Within ωB97M-V/SMD//B3LYP-D4, the aqueous cleavage of the Si-C bond of Si(OH)3-CH2OH (a cluster model of a low-k film, as made or after a plasma) by F⁻ (3 further explicit waters, etchant at 1 mol/L, associative path) (remark: this method missed its lab check; the change with temperature is unreliable) is found to have a Gibbs free energy barrier at 80 °C (largest rise from the reactants or any preceding minimum) of 151.7 kJ/mol and a log10 of the pseudo-first-order Eyring rate constant per bond in s⁻¹ at 80 °C and 1 mol/L etchant of -9.6.